Calculated properties

H-passivated Si(100)-2×1 surface made up of H–Si–Si–H dimers, band of the antisymmetric C-H stretch of CH3 bonded to O (the higher in wavenumber of 2 such; 2 modes per cell) at the reacting site after the step Si-H* + Si(nPr)(OMe)3 → Si-Si(nPr)(OMe)2* + MeOH, slab model with a cell area of 1.2 nm² by PBEsol (remark: not checked against measurements; the product may have lower forms; rough, from few k-points) -> IR intensity per cell summed over both in-plane directions 56 km/mol
alpha-cristobalite SiO2 (101) surface carrying 4.9 × 10¹⁴ single silanols/cm², band of the O-H stretch of OH bonded to Si (3 modes per cell) at the reacting site before the step O-H* + HfCl4 → O-HfCl3* + HCl, slab model with a cell area of 1.6 nm² by rev-vdW-DF2 (remark: not checked against measurements) -> IR intensity per cell with the field normal to the surface 8.3 km/mol